DFT results

trigonal W2MoN3 in P3m1, -2% (0001) biaxial strain; DFT (PBE); out-of-plane strain normal to (0001) 1.398 %
orthorhombic WMoSiN in Pmm2, [010] axis strained uniaxially by +2%; PET-MAD-S 1.6 (machine-learned potential); V/N 12.9 Å^3/atom